We ran LAK on r²SCAN geometries on a Ga atom (bonded to 4 O at 1.80 to 1.91 Å) (the 3rd highest in coupling of 3 such) in indium gallium oxide (amorphous, 1 In per 2 Ga) (defect-free, quenched sample 7) (remark: such values missed their lab check; a learned potential made the glass; the sign means little, as η is near 1) and found that its C_Q(⁷¹Ga) is -19.0 MHz. We ran RPBE on r²SCAN+rVV10 geometries on a ferroelectric o-phase (Pca21) Hf₀.₅Zr₀.₅O₂ (001) layer between two grounded Ti-terminated TiN (111) contacts (8 cation planes thick, ordered alloy, rock-salt TiN strained to fit the film, single domain, polarization counted from cubic fluorite, with Sn in place of all the outermost cations at its top interface, polarized toward the top interface) (remark: the same calculation in HSE06 missed its lab check; an interface reacted) and found that its n-type Schottky barrier with polarisation pointing away from the interface is 0.89 eV, its Φ_n (P pointing toward the interface) is 1.64 eV, its hole barrier Φ_h at the interface with negative bound polarization charge is 3.30 eV and its depth of the valence-band maximum below the electrode Fermi level (P toward the interface) is 2.56 eV.